Simulation summary

Calculations on an O atom (bonded to 4 In at 2.13 to 2.29 Å) in a-In–Ga–Zn–O with cation ratio In:Ga:Zn = 5:1:6 (defect-free, quenched sample 4) with LAK on r2SCAN geometries (remark: such values missed their lab check; a learned potential made the glass) yield a quadrupole coupling C_Q of ¹⁷O of 3.46 MHz.
With a collision-limit estimate on ωB97M(2)//PBE0-D3(BJ), we obtain for the gas-phase reaction Y(OSiMe3)3 → Y(OSiMe3)2 + OSiMe3 (remark: not checked against measurements) a log10 of an upper bound on the high-pressure rate constant in s⁻¹ (200 °C) of -41.1, a log10 of an upper bound on the high-pressure rate constant in s⁻¹ (300 °C) of -30.7 and a log10 of an upper bound on the high-pressure rate constant in s⁻¹ (400 °C) of -23.5.
With rev-vdW-DF2, we obtain for an ordered monolayer of the thiol C2H6S (R-SH → RS* + ½ H2, R = ethyl) on bare Ta(110) surface (5.21 molecules per nm², 2 per cell) a mean number of bonds to the surface of 3.5 per molecule and a mean bond length from the molecule's S to the surface's Ta of 2.53 Å.
Calculations on an O atom (bonded to 4 Zn; 3.52 Å from the defect) at interstitial H (charge -1; as a hydroxyl; nearest metals Zn at 2.4 Å, Zn at 2.5 Å, Ga at 2.8 Å, Ga at 2.9 Å and Zn at 2.9 Å) in a-In–Ga–Zn–O with cation ratio In:Ga:Zn = 1:3:6 with r2SCAN meta-GGA (remark: such values missed their lab check; a learned potential made the glass; it may ionize in a larger cell; metals trap two of the electrons, and in HSE06 such forms are almost never as stable as charge +1) yield a quadrupole coupling C_Q of ¹⁷O of 2.12 MHz and a field-gradient asymmetry η of 0.55.
Calculations on the reaction RuHCl2(g) + e⁻ → RuCl2⁺(g) + H(g) + 2e⁻ with PBE0-D3(BJ)//ωB97X-D3(BJ) (remark: not checked against measurements) yield a thermochemical threshold energy at 0 K of 11.89 eV.
With r2SCAN+rVV10, we obtain for free-standing monolayer 1H-WS2 with one W vacancy (in a periodic sheet of 80 atoms) a highest filled level relative to the vacuum of -5.85 eV and a lowest empty level relative to the vacuum of -5.22 eV.
With RPBE on r2SCAN geometries, we obtain for Ru-for-Ta substitution in amorphous Ta$_{50}$N$_{32}$O$_{18}$ (mean over sites) (remark: not checked against measurements; a learned potential made the glass; some hops differ from the host atom's; sites were chosen for an easy hop of the host's atom) a binding energy to a neighbouring Ta vacancy (positive if they attract) of -0.29 eV.
With ωB97M-V//ωB97X-D3(BJ), we obtain for the SnBr$_{3}$⁺ + I + 2e⁻ channel in electron ionization of gaseous SnBr$_{3}$I (remark: not checked against measurements) a thermochemical threshold energy at 0 K of 10.53 eV.
Calculations on the reaction OH* + CF3COOH → O2CCF3* + H2O (surface group's replacement) on hydroxylated ZnO (wurtzite) (0001), 5.6 bridging OH/nm^2 (1.08 nm² cell) with ωB97M-V//r2SCAN+rVV10 (remark: not checked against measurements; the polar slab has an unscreened field; the product isn't quite the equation's) yield a reaction energy (from the separated reactants to the separated products) of -1.22 eV, a reaction energy (from the separated reactants to the adsorbed products, before desorption) of -2.16 eV and a desorption energy of the gaseous product of 0.94 eV.
With LDA on r2SCAN+rVV10 geometries, we obtain for an MFM capacitor at V = 0 (film: Pca21 Hf$_{0.5}$Zr$_{0.5}$O$_{2}$ (001), both electrodes: WN (0001) with W termination) (8 cation planes thick, ordered alloy, NiAs-type WN strained to fit the film, abrupt single-domain model, polarization counted from cubic fluorite) (remark: not checked against measurements; the electrode is strained by up to 7.2%) an out-of-plane electric field in the film (negative if it opposes the polarization) of -0.4 MV/cm.
With HSE06 hybrid DFT, we obtain for the nitrogen-antimony pair ($\mathrm{N_{i}}$–$\mathrm{Sb_{Si}}$) in c-silicon (charge +1, spin 1/2, about Cs symmetry, nucleus: Si with 4 Si at 2.34 to 2.36 Å, 5.7 Å from the atom with the most spin, mean of 2 alike) (remark: sensitive to the k-mesh; the isotropic part lacks core polarization) a principal ²⁹Si hyperfine value (smallest in size) of -10.2 MHz, a principal ²⁹Si hyperfine value (middle in size) of -10.6 MHz and a principal ²⁹Si hyperfine value (largest in size) of -14.0 MHz.
Calculations on BuNH2 adsorbed on bare RuO2(110) (coverage 0.85 per nm², intact) with r2SCAN+rVV10 (remark: the slab's magnetism is unchecked; the slab's magnetism is probably much exaggerated) yield a deformation energy of the surface of 0.14 eV, a deformation energy of the adsorbate of 0.20 eV, an interaction energy of the deformed adsorbate and surface of -2.98 eV and a nonlocal dispersion term of the adsorption energy of -0.58 eV.
With HSE06 hybrid DFT, we obtain for (Li, P)-codoped w-GaN with Li on 12.5% and P on 12.5% of cation sites (stress-free, one quasi-random Ga36Li6P6N48 cell) (remark: not checked against measurements) an electromechanical coupling kt² of 0.2 %.
Calculations on an O atom (neighbours Ga at 1.81 Å (which has 4 O), Ga at 1.84 Å (4 O), In at 2.20 Å (6 O); 2.38 Å from the defect) at interstitial H (charge -1; as H on metal; nearest metals In at 1.7 Å, Ga at 2.5 Å, Ga at 2.6 Å, Ga at 3.3 Å and Ga at 3.3 Å) in amorphous In-Ga-Zn oxide (In:Ga:Zn = 2:2:1) with LAK on r2SCAN geometries (remark: such values missed their lab check; a learned potential made the glass; the structure isn't a minimum in HSE06; usually not the lowest form at this charge) yield a quadrupole coupling C_Q of ¹⁷O of 5.65 MHz and a field-gradient asymmetry η of 0.43.
With r2SCAN+rVV10, we obtain for an O atom (bonded to C) of intact adsorbed CoCp(CO)2 on amorphous Al2O3 with 7.2 OH per nm² (coverage 0.90 per nm²) (remark: one small patch, and a learned potential made the glass; the surface is metastable, as it has a lower form) a bond length O-C of 1.15 Å and a height above the adsorbate-free surface's top heavy atom of 2.9 Å.
Calculations on adsorbed CH$_{3}$NCH$_{2}$ on the silicon-terminated (210) surface of HfSi (indexed with b < c < a) with detailed balance with unit sticking on RPBE//rev-vdW-DF2 (remark: the same calculation in rev-vdW-DF2 missed its lab check on binding energies) yield a log10 of the desorption rate constant in s⁻¹ (200 °C) of 11.8, a log10 of the desorption rate constant in s⁻¹ (300 °C) of 12.8 and a log10 of the desorption rate constant in s⁻¹ (400 °C) of 13.5.
Calculations on gaseous IrO2Cl2 (name: dichlorodioxoiridium) with B2GP-PLYP-D3(BJ)//ωB97X-D3(BJ) (remark: not checked against measurements; the double hybrid and the other functionals disagree) yield an anion vertical detachment energy of 6.61 eV.
With PBEsol ΔSCF on r2SCAN+rVV10 geometries, we obtain for an S atom (bonded to H and C, and to Hf of the surface; donating an H bond to O) of intact adsorbed EtSH on pristine (001) facet of m-HfO$_{2}$ (coverage 0.95 per nm²) (remark: its lab check passed, but had no case like this; the surface is metastable, as it has a lower form; at best metastable, as a reacted form is lower) a core-level S 2p3/2 binding energy (from the vacuum level of the adsorbate-free surface, calibrated to one measured line) of 169.09 eV.
Calculations on an isolated pair of neutral O and W atoms (lowest electronic state found, relative to the separate atoms) with scalar-relativistic LDA (remark: not checked against measurements) yield an interaction energy (0.2 Å apart) of 9263.7 eV, an interaction energy (0.25 Å apart) of 5666.4 eV, an interaction energy (0.3 Å apart) of 3673.2 eV, an interaction energy (0.35 Å apart) of 2446.8 eV, an interaction energy (0.4 Å apart) of 1679.1 eV and an interaction energy (0.45 Å apart) of 1187.9 eV.
With ωB97M-V//ωB97X-D3(BJ), we obtain for gaseous Co(SiH3)Cl a ground-state spin multiplicity of 4.
With ωB97M-V//ωB97X-D3(BJ), we obtain for gaseous TaOCl2 (name: dichlorooxotantalum) a Ta 5d share of the extra electron's orbital in the relaxed anion of 60 %, a Ta 6s share of the extra electron's orbital in the relaxed anion of 37 % and a root-mean-square radius of the extra electron's orbital in the relaxed anion of 1.7 Å.
With PBE0-D3(BJ)//ωB97X-D3(BJ), we obtain for gaseous AsHF2 (name: difluoroarsine) a vertical ionization energy of 11.19 eV.
Calculations on monoclinic ZrO$_{2}$, space group P21/c, doped with iron (6.25% of cation sites) and containing 1.56% compensating oxygen vacancies (stress-free, one quasi-random Zr30Fe2O63 cell) with DFT-LDA (remark: not checked against measurements) yield an energy relative to the polar Pca21 phase of -40.4 meV per formula unit.
With r2SCAN with semicore states, we obtain for an O atom (bonded to 1 In, 1 Ga and 1 Zn at 1.86 to 2.06 Å) in a-In–Ga–Zn–O with cation ratio In:Ga:Zn = 1:1:4 (defect-free, quenched sample 1) (remark: such values missed their lab check; a learned potential made the glass) a quadrupole coupling C_Q of ¹⁷O of 5.38 MHz.
With r2SCAN+rVV10, we obtain for single Bi atom on free-standing monolayer 1H-WSe$_{2}$ with a single W vacancy (remark: not checked against measurements; a trap on the path costs more to leave; from below, a trap on the path costs more to leave; assumes that the spin changes freely; leaving the opening costs more) a barrier to pass through the sheet from where it lands (from above) of 1.39 eV and a barrier to pass through the sheet from where it lands (from below) of 1.39 eV.
Calculations on cyclo[C(CHCH$_{3}$)CHCHCHCH]* → cyclo[C(CHCH$_{2}$)CHCHCHCH]* + H* on δ-Ni$_{2}$Si(100) with Ni termination, lattice axes ordered b < a < c with harmonic transition-state theory on r2SCAN+rVV10//rev-vdW-DF2 (remark: the same calculation in rev-vdW-DF2 missed its lab check on barriers) yield a log10 of the forward rate constant in s⁻¹ (200 °C) of 6.4, a log10 of the forward rate constant in s⁻¹ (300 °C) of 7.5, a log10 of the forward rate constant in s⁻¹ (400 °C) of 8.3, a log10 of the backward rate constant in s⁻¹ (300 °C, per site at unit coverages) of 8.0 and a log10 of the reaction probability per collision from the gas (300 °C) of 0.0.
Calculations on cleavage on the (100) plane of TiSi2 (Fddd) (C54 structure, axes b < a < c, cut between atomic planes 0.62 Å apart, with Si outermost on both sides) with r2SCAN meta-GGA (remark: r2SCAN probably overstates the clean faces' magnetism) yield a traction (at a rigid opening of 0.15 Å) of 12.8 GPa, a traction (at a rigid opening of 0.3 Å) of 20.4 GPa, a traction (at a rigid opening of 0.45 Å) of 24.2 GPa, a traction (at a rigid opening of 0.6 Å) of 25.9 GPa, a traction (at a rigid opening of 0.71 Å) of 26.2 GPa and a traction (at a rigid opening of 0.8 Å) of 26.1 GPa.
With r2SCAN+rVV10, we obtain for a free-standing wurtzite (P6_3mc) AlN(10$\bar{1}$0) slab with 6 cation layers (2×1 cell, with 3 H2O taken up on each face per 31 Å² cell) (remark: not checked against measurements) a polar displacement in the film's middle as a share of the bulk's (along the bulk's direction) of 100 %, a polar displacement of the cations relative to the anions in the film's middle (in-plane magnitude) of 0.588 Å and a polar displacement of the cations relative to the anions in the film's middle (out-of-plane magnitude) of 0.000 Å.
Calculations on the reaction Al(acac)* → Al* + acac* on Mo(110) (acac: acetylacetonate) with harmonic transition-state theory on optB88-vdW//rev-vdW-DF2 (remark: the same calculation in rev-vdW-DF2 missed its lab check on barriers; DFT didn't follow the whole path) yield a log10 of the forward rate constant in s⁻¹ (200 °C) of 6.6, a log10 of the forward rate constant in s⁻¹ (300 °C) of 7.8, a log10 of the forward rate constant in s⁻¹ (400 °C) of 8.7 and a log10 of the backward rate constant in s⁻¹ (300 °C, per site at unit coverages) of 8.5.
Calculations on the gas-phase reaction Zn(C2H5)(dmap) → Zn(C2H5)(CH3) + CH3N(CH3)CH2CHO (dmap: 1-dimethylamino-2-propoxide) with r2SCAN+rVV10//PBE0-D3(BJ) (remark: not checked against measurements) yield a reaction enthalpy at 298 K of 162.3 kJ/mol.
With HSE06 hybrid DFT, we obtain for a Si atom (bonded to 4 Si at 2.32 to 2.38 Å; 1.8 Å into the Si from the Si/SiO2 interface at the channel's lower face) in a stack of HfO$_{2}$/SiO$_{2}$ on a (001)-oriented silicon substrate (remark: one small model of the interface) an intrinsic-atomic-orbital (IAO) charge of Si (ground state) of -0.16 e.
With HSE06 ΔSCF on r2SCAN geometries, we obtain for a Ga atom (neighbours O at 1.82, 1.82, 1.88 and 1.89 Å; nearest metal Ga at 3.05 Å) in amorphous In-Ga oxide (In:Ga = 1:2) (defect-free, quenched sample 1) (remark: not checked against measurements; a learned potential made the glass) a core-level Ga 2p binding-energy shift (relative to its element's mean in the defect-free film) of 0.12 eV.